Simulation summary

Calculations on a NaC(110) slab [I41/acd] (7.1 Å thick layer) with DFT (PBEsol) yield a mean distance to the nearest neighbour of 1.889 Å, a distance between the film's outermost nuclei of 5.696 Å and a shortest distance between two atoms of 1.261 Å.